Computed values

[r2SCAN] MnNi3ScZr in R3m: formation enthalpy = -0.4 eV per atom